Calculations on a neutral Si vacancy (4-fold site) in HfTiNi2Si2 [R3m] (24-atom cell, from the pure elements) with SevenNet-l3i5 (machine-learned potential) yield a formation energy of 3.31 eV.

Calculations on a neutral missing Nb atom (VNb) in Ir₂Nb₃Ti₃ [R32] (32-atom cell, μi = μi(pure element)) with PET-OMat-S (machine-learned potential) yield a formation energy of 2.67 eV.

With HSE06 hybrid DFT, we obtain for a neutral Ni-on-Zr antisite in ZrNiInSe3 [Cmcm] (36-atom cell, from the pure elements) (remark: doubtful: it includes the strain energy of another functional's geometry) a formation energy of 4.74 eV.

With DFT (PBEsol), we obtain for a neutral I interstitial (Iᵢ) in ordered Cs₀.₅Li₀.₅I [P4/nmm] (64-atom cell, μi = μi(pure element)) a formation energy of 0.93 eV.

With r2SCAN+rVV10, we obtain for a neutral missing P atom (VP) in Ni₂LiP₂ [I4/mmm] (25-atom cell, μi = μi(pure element)) a formation energy of 2.74 eV.

Calculations on a neutral missing Ge atom (VGe) (site 4 of 10) in Ge₁₀Si₅C [P1] (32-atom cell, μi = μi(pure element)) with PET-OMat-S (machine-learned potential) yield a formation energy of 2.04 eV.

Calculations on a neutral Ti antisite on the Sr site (TiSr) (site 2 of 2) in Ti₂NbSr₃O₉ [P3̄m1] (30-atom cell, μi = μi(pure element)) with DFT (PBEsol) yield a formation energy of 4.04 eV.

With r2SCAN+D4, we obtain for a neutral Ba antisite on the La site (BaLa) (site 1 of 2) in La₅BaS₈ [I4̄] (28-atom cell, μi = μi(pure element)) a formation energy of -0.05 eV.

Calculations on a neutral As antisite on the Sb site (AsSb) (next to 1 Al and 3 Ga) in Al₂Ga₅As₃Sb₄ [Imm2] (28-atom cell, μi = μi(pure element)) with r2SCAN-L (remark: doubtful: it includes the strain energy of another functional's geometry) yield a formation energy of -0.44 eV.

With vdW-DF-cx, we obtain for a neutral Hf interstitial (Hfᵢ) in HfLa₂O₅ [C2/c] (48-atom cell, μi = μi(pure element)) (remark: doubtful: it includes the strain energy of another functional's geometry) a formation energy of 3.81 eV.

Calculations on a neutral Nb interstitial (Nbᵢ) in AsNbO₄ [P1̄] (36-atom cell, μi = μi(pure element)) with rVV10 yield a formation energy of -0.42 eV.

With r2SCAN meta-GGA, we obtain for a neutral missing Ag atom (VAg) (next to 8 Ag and 5 Cu) in Cu₃Ag₄ [I4mm] (35-atom supercell, Ag-rich conditions) a formation energy of 0.97 eV.

With DFT (PBEsol), we obtain for a neutral Cu-on-As antisite in SrCuAs [I41md] (54-atom cell, from the pure elements) a formation energy of 2.75 eV.

With PET-MAD-S 1.6 (machine-learned potential), we obtain for a neutral missing C atom (VC) (site 3 of 3) in Al₂Nb₂Ti₃C₃ [R3m] (40-atom cell, μi = μi(pure element)) a formation energy of 3.30 eV.

Calculations on a neutral missing P atom (VP) (site 4 of 5) in SbP₅ [Cm] (60-atom supercell, Sb-rich conditions) with TM (remark: doubtful: it includes the strain energy of another functional's geometry) yield a formation energy of 1.48 eV.

Calculations on a neutral Cl interstitial (Clᵢ) in PdRb₂F₂Cl₂ [Pmm2] (28-atom cell, μi = μi(pure element)) with r2SCAN+D3(BJ) yield a formation energy of 0.55 eV.